First-principles data

Calculations on Ba₂AgAuIn (Pmmm, no. 47) (periodic 1/1 multilayer) with r²SCAN yield a mean Au–neighbor distance (10 nearest neighbors) of 3.307 Å.